Computed values

Q: What does r2SCAN shifted to the HSE06 gap give for K2TlGa3F12 in R-3m?
A: The direct absorption edge (α = 1 μm⁻¹) is 6.01 eV, the theoretical onset energy in excess of the band gap Eg is 0.16 eV, the direct absorption edge (α = 10 μm⁻¹) is 6.13 eV, the coefficient of direct absorption for 589 nm light is 0.00 per μm and the maximum theoretical PV efficiency for a 0.5-micrometer-thick absorber (direct absorption only) is 0.0 %.

Task: estimate the r2SCAN shifted to the HSE06 gap result for RaYb2F8 in C2/m.
Answer: direct absorption edge (α = 1 μm⁻¹) 6.44 eV, theoretical onset energy in excess of the band gap Eg 0.05 eV, direct absorption edge (α = 10 μm⁻¹) 7.95 eV, coefficient of direct absorption for 589 nm light 0.00 per μm and maximum theoretical PV efficiency for a 0.5-micrometer-thick absorber (direct absorption only) 0.0 %

Q: What does r2SCAN+U+rVV10 shifted to the HSE06 gap give for TlPuVCl6 in P-31c?
A: The direct absorption edge (α = 1 μm⁻¹) is 2.80 eV, the theoretical onset energy in excess of the band gap Eg is 0.05 eV, the direct absorption edge (α = 10 μm⁻¹) is 2.95 eV, the coefficient of direct absorption for 589 nm light is 0.00 per μm and the maximum theoretical PV efficiency for a 0.5-micrometer-thick absorber (direct absorption only) is 5.1 %.

Task: estimate the r2SCAN+rVV10 shifted to the HSE06 gap result for RbNaThBr6 in P-31c.
Answer: direct absorption edge (α = 1 μm⁻¹) 5.81 eV, theoretical onset energy in excess of the band gap Eg 0.08 eV, direct absorption edge (α = 10 μm⁻¹) 5.88 eV, coefficient of direct absorption for 589 nm light 0.00 per μm and maximum theoretical PV efficiency for a 0.5-micrometer-thick absorber (direct absorption only) 0.0 %

Q: What does r2SCAN+rVV10 shifted to the HSE06 gap give for Cs2AgNbSe4 in Fddd?
A: The direct absorption edge (α = 1 μm⁻¹) is 2.83 eV, the theoretical onset energy in excess of the band gap Eg is 0.16 eV, the direct absorption edge (α = 10 μm⁻¹) is 3.07 eV, the coefficient of direct absorption for 589 nm light is 0.00 per μm and the maximum theoretical PV efficiency for a 0.5-micrometer-thick absorber (direct absorption only) is 6.3 %.

Task: estimate the r2SCAN shifted to the HSE06 gap result for Ba2PbCeO6 in R-3.
Answer: direct absorption edge (α = 1 μm⁻¹) 3.84 eV, theoretical onset energy in excess of the band gap Eg 0.16 eV, direct absorption edge (α = 10 μm⁻¹) 4.19 eV, coefficient of direct absorption for 589 nm light 0.00 per μm and maximum theoretical PV efficiency for a 0.5-micrometer-thick absorber (direct absorption only) 0.2 %

Task: estimate the r2SCAN+rVV10 shifted to the HSE06 gap result for K4CoP2S8 in P-1.
Answer: direct absorption edge (α = 1 μm⁻¹) 3.09 eV, theoretical onset energy in excess of the band gap Eg 0.06 eV, direct absorption edge (α = 10 μm⁻¹) 4.62 eV, coefficient of direct absorption for 589 nm light 0.00 per μm and maximum theoretical PV efficiency for a 0.5-micrometer-thick absorber (direct absorption only) 1.3 %

Task: estimate the r2SCAN shifted to the HSE06 gap result for KEu(SeO4)2 in P-1.
Answer: direct absorption edge (α = 1 μm⁻¹) 3.14 eV, theoretical onset energy in excess of the band gap Eg 0.03 eV, direct absorption edge (α = 10 μm⁻¹) 3.21 eV, coefficient of direct absorption for 589 nm light 0.00 per μm and maximum theoretical PV efficiency for a 0.5-micrometer-thick absorber (direct absorption only) 3.1 %

Task: estimate the r2SCAN shifted to the HSE06 gap result for NaAgTc2O8 in P-3m1.
Answer: direct absorption edge (α = 1 μm⁻¹) 3.50 eV, theoretical onset energy in excess of the band gap Eg 0.06 eV, direct absorption edge (α = 10 μm⁻¹) 3.53 eV, coefficient of direct absorption for 589 nm light 0.00 per μm and maximum theoretical PV efficiency for a 0.5-micrometer-thick absorber (direct absorption only) 1.2 %

Task: estimate the r2SCAN shifted to the HSE06 gap result for BiZrNbO6 in P-31c.
Answer: direct absorption edge (α = 1 μm⁻¹) 3.58 eV, theoretical onset energy in excess of the band gap Eg 0.57 eV, direct absorption edge (α = 10 μm⁻¹) 4.19 eV, coefficient of direct absorption for 589 nm light 0.00 per μm and maximum theoretical PV efficiency for a 0.5-micrometer-thick absorber (direct absorption only) 0.8 %

Q: What does r2SCAN+rVV10 shifted to the HSE06 gap give for C14H12ClCoN11 in P2_1?
A: The direct absorption edge (α = 1 μm⁻¹) is 4.75 eV, the theoretical onset energy in excess of the band gap Eg is 0.68 eV, the direct absorption edge (α = 10 μm⁻¹) is 4.81 eV, the coefficient of direct absorption for 589 nm light is 0.00 per μm and the maximum theoretical PV efficiency for a 0.5-micrometer-thick absorber (direct absorption only) is 0.0 %.

Q: What does r2SCAN+rVV10 shifted to the HSE06 gap give for C11H14N2O in C2/c?
A: The direct absorption edge (α = 1 μm⁻¹) is 5.46 eV, the theoretical onset energy in excess of the band gap Eg is 0.35 eV, the direct absorption edge (α = 10 μm⁻¹) is 7.25 eV, the coefficient of direct absorption for 589 nm light is 0.00 per μm and the maximum theoretical PV efficiency for a 0.5-micrometer-thick absorber (direct absorption only) is 0.0 %.

Q: What does r2SCAN shifted to the HSE06 gap give for TmMo2O7F in P2/c (remark: 4f levels left out)?
A: The direct absorption edge (α = 1 μm⁻¹) is 4.86 eV, the theoretical onset energy in excess of the band gap Eg is 0.47 eV, the direct absorption edge (α = 10 μm⁻¹) is 4.98 eV, the coefficient of direct absorption for 589 nm light is 0.00 per μm and the maximum theoretical PV efficiency for a 0.5-micrometer-thick absorber (direct absorption only) is 0.0 %.

Q: What does r2SCAN shifted to the HSE06 gap give for Li2AgCl3 in Fdd2?
A: The direct absorption edge (α = 1 μm⁻¹) is 4.80 eV, the theoretical onset energy in excess of the band gap Eg is 0.13 eV, the direct absorption edge (α = 10 μm⁻¹) is 6.73 eV, the coefficient of direct absorption for 589 nm light is 0.00 per μm and the maximum theoretical PV efficiency for a 0.5-micrometer-thick absorber (direct absorption only) is 0.0 %.

Task: estimate the r2SCAN+U shifted to the HSE06 gap result for CaMg6MnO8 in P4/mmm.
Answer: direct absorption edge (α = 1 μm⁻¹) 5.05 eV, theoretical onset energy in excess of the band gap Eg 1.11 eV, direct absorption edge (α = 10 μm⁻¹) 6.20 eV, coefficient of direct absorption for 589 nm light 0.00 per μm and maximum theoretical PV efficiency for a 0.5-micrometer-thick absorber (direct absorption only) 0.0 %

Task: estimate the r2SCAN+rVV10 shifted to the HSE06 gap result for C8H9NO5S in P-1.
Answer: direct absorption edge (α = 1 μm⁻¹) 3.70 eV, theoretical onset energy in excess of the band gap Eg 0.10 eV, direct absorption edge (α = 10 μm⁻¹) 3.92 eV, coefficient of direct absorption for 589 nm light 0.00 per μm and maximum theoretical PV efficiency for a 0.5-micrometer-thick absorber (direct absorption only) 0.6 %

Task: estimate the r2SCAN+rVV10 shifted to the HSE06 gap result for C8H10O4 in P-1.
Answer: direct absorption edge (α = 1 μm⁻¹) 5.53 eV, theoretical onset energy in excess of the band gap Eg 0.16 eV, direct absorption edge (α = 10 μm⁻¹) 6.62 eV, coefficient of direct absorption for 589 nm light 0.00 per μm and maximum theoretical PV efficiency for a 0.5-micrometer-thick absorber (direct absorption only) 0.0 %

Q: What does r2SCAN shifted to the HSE06 gap give for CsRbSb2O4 in C2?
A: The direct absorption edge (α = 1 μm⁻¹) is 3.45 eV, the theoretical onset energy in excess of the band gap Eg is 0.07 eV, the direct absorption edge (α = 10 μm⁻¹) is 4.49 eV, the coefficient of direct absorption for 589 nm light is 0.00 per μm and the maximum theoretical PV efficiency for a 0.5-micrometer-thick absorber (direct absorption only) is 1.3 %.

Task: estimate the r2SCAN+rVV10 shifted to the HSE06 gap result for PaBr4F in I4/m.
Answer: direct absorption edge (α = 1 μm⁻¹) 3.36 eV, theoretical onset energy in excess of the band gap Eg 0.17 eV, direct absorption edge (α = 10 μm⁻¹) 3.55 eV, coefficient of direct absorption for 589 nm light 0.00 per μm and maximum theoretical PV efficiency for a 0.5-micrometer-thick absorber (direct absorption only) 1.7 %

Task: estimate the r2SCAN shifted to the HSE06 gap result for CaPdF6 in P-31c.
Answer: direct absorption edge (α = 1 μm⁻¹) 4.64 eV, theoretical onset energy in excess of the band gap Eg 0.24 eV, direct absorption edge (α = 10 μm⁻¹) 6.04 eV, coefficient of direct absorption for 589 nm light 0.00 per μm and maximum theoretical PV efficiency for a 0.5-micrometer-thick absorber (direct absorption only) 0.0 %

Q: What does r2SCAN+U shifted to the HSE06 gap give for FeSn(BO3)2 in P-1?
A: The direct absorption edge (α = 1 μm⁻¹) is 4.45 eV, the theoretical onset energy in excess of the band gap Eg is 1.43 eV, the direct absorption edge (α = 10 μm⁻¹) is 5.77 eV, the coefficient of direct absorption for 589 nm light is 0.00 per μm and the maximum theoretical PV efficiency for a 0.5-micrometer-thick absorber (direct absorption only) is 0.4 %.

Q: What does r2SCAN+U+rVV10 shifted to the HSE06 gap give for RbBiCrCl6 in C2?
A: The direct absorption edge (α = 1 μm⁻¹) is 3.27 eV, the theoretical onset energy in excess of the band gap Eg is 0.10 eV, the direct absorption edge (α = 10 μm⁻¹) is 5.76 eV, the coefficient of direct absorption for 589 nm light is 0.00 per μm and the maximum theoretical PV efficiency for a 0.5-micrometer-thick absorber (direct absorption only) is 0.9 %.

Q: What does r2SCAN shifted to the HSE06 gap give for Cs2K3PuO6 in C2/m?
A: The direct absorption edge (α = 1 μm⁻¹) is 3.54 eV, the theoretical onset energy in excess of the band gap Eg is 0.09 eV, the direct absorption edge (α = 10 μm⁻¹) is 3.61 eV, the coefficient of direct absorption for 589 nm light is 0.00 per μm and the maximum theoretical PV efficiency for a 0.5-micrometer-thick absorber (direct absorption only) is 1.1 %.

Task: estimate the r2SCAN+rVV10 shifted to the HSE06 gap result for KAcS2 in R-3m.
Answer: direct absorption edge (α = 1 μm⁻¹) 3.92 eV, theoretical onset energy in excess of the band gap Eg 0.15 eV, direct absorption edge (α = 10 μm⁻¹) 4.05 eV, coefficient of direct absorption for 589 nm light 0.00 per μm and maximum theoretical PV efficiency for a 0.5-micrometer-thick absorber (direct absorption only) 0.1 %

Q: What does r2SCAN+rVV10 shifted to the HSE06 gap give for α-ZrMo2O8?
A: The direct absorption edge (α = 1 μm⁻¹) is 4.60 eV, the theoretical onset energy in excess of the band gap Eg is 0.11 eV, the direct absorption edge (α = 10 μm⁻¹) is 4.98 eV, the coefficient of direct absorption for 589 nm light is 0.00 per μm and the maximum theoretical PV efficiency for a 0.5-micrometer-thick absorber (direct absorption only) is 0.0 %.

Task: estimate the r2SCAN+U shifted to the HSE06 gap result for ScTaVO6 in P4_2nm.
Answer: direct absorption edge (α = 1 μm⁻¹) 2.82 eV, theoretical onset energy in excess of the band gap Eg 0.04 eV, direct absorption edge (α = 10 μm⁻¹) 4.07 eV, coefficient of direct absorption for 589 nm light 0.00 per μm and maximum theoretical PV efficiency for a 0.5-micrometer-thick absorber (direct absorption only) 6.1 %

Task: estimate the r2SCAN shifted to the HSE06 gap result for CaAgAsO4 in I-4.
Answer: direct absorption edge (α = 1 μm⁻¹) 4.09 eV, theoretical onset energy in excess of the band gap Eg 0.59 eV, direct absorption edge (α = 10 μm⁻¹) 6.34 eV, coefficient of direct absorption for 589 nm light 0.00 per μm and maximum theoretical PV efficiency for a 0.5-micrometer-thick absorber (direct absorption only) 0.1 %

Q: What does r2SCAN+rVV10 shifted to the HSE06 gap give for C30H28O4S4 in P-1?
A: The direct absorption edge (α = 1 μm⁻¹) is 3.94 eV, the theoretical onset energy in excess of the band gap Eg is 0.02 eV, the direct absorption edge (α = 10 μm⁻¹) is 4.04 eV, the coefficient of direct absorption for 589 nm light is 0.00 per μm and the maximum theoretical PV efficiency for a 0.5-micrometer-thick absorber (direct absorption only) is 0.1 %.

Q: What does r2SCAN+U+rVV10 shifted to the HSE06 gap give for C4H6CoO6 in P2_1/c?
A: The direct absorption edge (α = 1 μm⁻¹) is 5.82 eV, the theoretical onset energy in excess of the band gap Eg is 1.06 eV, the direct absorption edge (α = 10 μm⁻¹) is 6.03 eV, the coefficient of direct absorption for 589 nm light is 0.00 per μm and the maximum theoretical PV efficiency for a 0.5-micrometer-thick absorber (direct absorption only) is 0.0 %.

Task: estimate the r2SCAN+U shifted to the HSE06 gap result for Fe2GeO5 in Cmcm.
Answer: direct absorption edge (α = 1 μm⁻¹) 3.81 eV, theoretical onset energy in excess of the band gap Eg 0.19 eV, direct absorption edge (α = 10 μm⁻¹) 4.07 eV, coefficient of direct absorption for 589 nm light 0.00 per μm and maximum theoretical PV efficiency for a 0.5-micrometer-thick absorber (direct absorption only) 0.3 %

Q: What does r2SCAN shifted to the HSE06 gap give for PbGaF5 in C2/c?
A: The direct absorption edge (α = 1 μm⁻¹) is 6.61 eV, the theoretical onset energy in excess of the band gap Eg is 0.35 eV, the direct absorption edge (α = 10 μm⁻¹) is 6.79 eV, the coefficient of direct absorption for 589 nm light is 0.00 per μm and the maximum theoretical PV efficiency for a 0.5-micrometer-thick absorber (direct absorption only) is 0.0 %.

Q: What does r2SCAN+rVV10 shifted to the HSE06 gap give for Tl3Ca2Cl7 in Cmmm?
A: The direct absorption edge (α = 1 μm⁻¹) is 4.44 eV, the theoretical onset energy in excess of the band gap Eg is 0.17 eV, the direct absorption edge (α = 10 μm⁻¹) is 5.11 eV, the coefficient of direct absorption for 589 nm light is 0.00 per μm and the maximum theoretical PV efficiency for a 0.5-micrometer-thick absorber (direct absorption only) is 0.0 %.